r2SCAN+rVV10 predicts that Tm2TbTl3Se6 (C2/m) has a VBM-referenced center of mass of the occupied Se 4p partial DOS of -2.77 eV.
r2SCAN+rVV10 predicts that TlNaK2Br6 (P21/c) has a VBM-referenced center of mass of the occupied Br 4p partial DOS of -0.84 eV.
DFT-r2SCAN gives Li2ZnSnS4 (Pc) a VBM-referenced center of mass of the occupied S 3p partial DOS of -1.72 eV.
DFT-r2SCAN gives LuLi3Sb2 (P-3m1) a VBM-referenced center of mass of the occupied Sb 5p partial DOS of -2.84 eV.
r2SCAN+rVV10 gives TiRb2Br2Cl4 (I4/mmm) a VBM-referenced center of mass of the occupied Cl 3p partial DOS of -1.95 eV.
r2SCAN+rVV10 gives InZnLaTe3 (P21/m) a VBM-referenced center of mass of the occupied In 5s partial DOS of -3.29 eV, a per-atom electron population of the occupied In(5p) states of 1.1, a per-atom electron population of the occupied Te(5s) states of 1.7, a VBM-referenced center of mass of the occupied Te 5s partial DOS of -10.84 eV, a per-atom electron population of the occupied Te(5p) states of 4.6 and a VBM-referenced center of mass of the occupied Te 5p partial DOS of -2.27 eV.
DFT-r2SCAN predicts that CuBiCaS3 (P21/m) has a VBM-referenced center of mass of the occupied S 3p partial DOS of -3.39 eV.
r2SCAN+rVV10 gives Pa2ICl8 (C2/m) a VBM-referenced center of mass of the occupied Cl 3p partial DOS of -3.74 eV.
r2SCAN+U+rVV10 predicts that MnTl2CsBr6 (P21/c) has a VBM-referenced center of mass of the occupied Mn 3d partial DOS of -3.88 eV, a per-atom electron population of the occupied Br(4p) states of 5.4 and a VBM-referenced center of mass of the occupied Br 4p partial DOS of -1.78 eV.
r2SCAN+rVV10 gives AcSrRbCl6 (P-31c) a VBM-referenced center of mass of the occupied Cl 3p partial DOS of -0.73 eV.
r2SCAN+rVV10 gives SnRbSe2S (P-1) a VBM-referenced center of mass of the occupied Se 4p partial DOS of -2.12 eV, a per-atom electron population of the occupied S(3p) states of 4.8 and a VBM-referenced center of mass of the occupied S 3p partial DOS of -2.23 eV.
r2SCAN+rVV10 predicts that Ga3Te3I (Pnma) has a VBM-referenced center of mass of the occupied Te 5p partial DOS of -2.39 eV, a per-atom electron population of the occupied I(5p) states of 5.3 and a VBM-referenced center of mass of the occupied I 5p partial DOS of -1.80 eV.
r2SCAN+rVV10 gives Pb7SBr12 (R-3) a VBM-referenced center of mass of the occupied Br 4p partial DOS of -1.92 eV.
r2SCAN+rVV10 gives Sn2PbBaTe4 (P2/m) a VBM-referenced center of mass of the occupied Sn 5s partial DOS of -5.72 eV, a per-atom electron population of the occupied Sn(5p) states of 1.9, a per-atom electron population of the occupied Te(5s) states of 1.8, a VBM-referenced center of mass of the occupied Te 5s partial DOS of -10.74 eV, a per-atom electron population of the occupied Te(5p) states of 4.6 and a VBM-referenced center of mass of the occupied Te 5p partial DOS of -2.09 eV.
r2SCAN+rVV10 gives UFeBa3S6 (R-3c) a VBM-referenced center of mass of the occupied U 5f partial DOS of -0.86 eV, a per-atom electron population of the occupied S(3p) states of 5.0 and a VBM-referenced center of mass of the occupied S 3p partial DOS of -2.93 eV.
r2SCAN+rVV10 gives PaNiRbSe3 (Cmcm) a VBM-referenced center of mass of the occupied Pa 5f partial DOS of -1.67 eV, a per-atom electron population of the occupied Se(4p) states of 4.5 and a VBM-referenced center of mass of the occupied Se 4p partial DOS of -3.53 eV.